Computed values

Calculations on the reaction PCl3 → PCl2* + Cl* on pristine Ge(100) with tilted dimers in a p(2×2) arrangement (in-plane cell area 1.28 nm²) with r2SCAN+rVV10 yield a final-state (FS) bond length of the new P–Ge bond of 2.37 Å and a final-state (FS) bond length of the new Cl–Ge bond of 2.21 Å.

With r2SCAN+rVV10, we obtain for the reaction PH3(g) → PH2* + H* (dissociative adsorption) at the two atoms of one dimer (bare Ge and bare Ge) on clean Si(001)-(2×1) surface with Ge as the topmost atomic layer (in-plane supercell area 2.36 nm²) a formed P-Ge bond length in the final state (FS) of 2.34 Å and a formed H-Ge bond length in the final state (FS) of 1.53 Å.